Calculated properties

Q: What does r2SCAN+SOC give for the (10-10) facet of Sc3Pt2Sn3 [P-62m] (6.4 Å film)?
A: The density of states N(E) averaged over approximately EF ± 0.2 eV is 0.576 states/eV per atom.

Q: What does r2SCAN+SOC give for the (11-20) facet of YScAl2N4 [R3m] (6.2 Å film)?
A: The surface formation energy is 2.0 J/m^2.

Q: What does r2SCAN give for Mg2GeO4 (magnesium orthogermanate) [Imma]?
A: The a is 5.871 Å, the b-axis lattice constant is 5.891 Å and the unit-cell parameter c is 8.355 Å.

Q: What does PET-OMat-S (machine-learned potential) give for a neutral tellurium vacancy (site 3 of 3) in Cu2GeTe3 (copper germanium telluride) [Cc] (36-atom cell, from the pure elements)?
A: The ΔEf is 1.3 eV.

Q: What does r2SCAN+SOC give for the (001) surface of CrRu2 [C2/m] (6.0 Å film) (remark: doubtful)?
A: The net spin moment is 0.5 μB per atom.

Task: estimate the HSE06 result for Cs2Rb2Na8As3P [Fmm2].
Answer: mass density 2.799 g/cm3, average nearest-neighbor distance ⟨dNN⟩ 3.162 Å, a 10.12 Å, b-axis lattice constant 13.89 Å, unit-cell parameter c 14.79 Å and avg. distance from As to its 6 NNs 3.020 Å

Task: estimate the HSE06 result for Mg2AgF5 [Cmcm].
Answer: a 3.897 Å, b-axis lattice constant 10.31 Å and unit-cell parameter c 10.10 Å

Q: What does r2SCAN give for a film, in (11-20) orientation, of IrCu3Al6 (about 8 Å thick, with Ga for the outermost Al)?
A: The density of states N(E) averaged over approximately EF ± 0.2 eV is 0.247 states/eV per atom.

Task: estimate the r2SCAN result for a phosphorus atom occupying a tellurium lattice site (site 3 of 4) in MgCd5S2Te4 [P3m1] (1 in 12).
Answer: a 4.422 Å, unit-cell parameter c 21.86 Å, avg. dopant–NN distance (4 neighbors) 2.499 Å and volume change per atom -1.961 %

Q: What does HSE06+D3(BJ) give for a platinum atom occupying a selenium lattice site (site 1 of 3) in HfSe3 (hafnium triselenide) [P21/m] (1 in 24)?
A: The substitution energy is 1.3 eV.

Q: What does PBEsol give for Ti6GaC [R-3]?
A: The single-crystal elastic constant C33 is 242.3 GPa, the single-crystal elastic constant C44 is 54.80 GPa, the Poisson's ratio (Hill) is 0.306, the polycrystalline longitudinal elastic wave velocity vl is 6.333 km s⁻¹, the transverse acoustic velocity vT in polycrystalline form is 3.347 km s⁻¹ and the θD^el is 450.7 K.

Task: estimate the r2SCAN result for the (100) facet of Ti4MoN4 [I4/m] (9.9 Å film).
Answer: surface formation energy 2.4 J/m^2

Task: estimate the rVV10 result for an isolated sheet of Pd5SnTe2 [I4/mmm] (2 layers).
Answer: energy of cleavage 0.7 J/m^2

Task: estimate the MACE-MPA-0 (machine-learned potential) result for Zr4CuC2N [R-3m].
Answer: G_VRH 91.89 GPa, Young's modulus E in the Hill approximation 231.1 GPa, single-crystal elastic constant C11 331.9 GPa, single-crystal elastic constant C12 104.6 GPa, single-crystal elastic constant C13 85.31 GPa and single-crystal elastic constant C33 236.5 GPa

Task: estimate the r2SCAN result for Ni substituting for Co (next to 12 Co) in Ru2RhCo5 [P3m1] (20% Ni).
Answer: density of states N(E) averaged over approximately EF ± 0.4 eV 0.962 states/eV per atom, electron spin polarization in an energy window around EF -21.75 %, total spin moment per cell 8.504 μB and maximum local spin moment 2.029 μB

Q: What does HISS+SOC give for the (110) surface of SnPtO4 [I41md] (4.6 Å film)?
A: The theoretical Eg^dir is 2.942 eV.